DFT results

crystal	symmetry	system	functional	remark	result
sillimanite (Al₂SiO₅)	No. 62	Cr_{Si} center, 1 out of 4	GGA-PBEsol	doubtful: it includes the strain energy of another functional's geometry	ΔE_sub 3.96 eV
palladium (Pd)	-	Au_{Pd} center, 1 out of 27	GGA-PBE	doubtful: it includes the strain energy of another functional's geometry	ΔE_sub -0.14 eV
AuCu₃O₂(0001)	No. 166	8.7 Å slab	GGA-PBEsol	-	valence band maximum below the vacuum level 5.35 eV
Al₃As₂Sb	No. 156	Sn_{Sb} center, 1 out of 4	GGA-PBEsol	-	lattice parameter a 4.104 Å; lattice parameter c 10.25 Å; doped-site bond distance d_avg, averaged over the 4 nearest neighbours 2.615 Å; relative change in mean atomic volume -0.226 %
antifluorite dimagnesium stannide(111)	No. 225	3.9 Å slab	GGA-PBE	-	valence band maximum below the vacuum level 3.68 eV
LaSb₂As₃	No. 38	+1.5% biaxial strain in the (101̄0) plane, indexed on the ordered cell	r2SCAN meta-GGA	-	density of states within about 0.4 eV of the Fermi energy 0.346 states/eV per atom
Ti₃MoCN(010)	No. 44	8.4 Å slab	GGA-PBEsol	-	work function Φ 3.69 eV
Pb₂HfZrS₆	No. 26	-	DFT-LDA	-	mean interatomic distance between hafnium and its 6 nearest neighbouring atoms 2.517 Å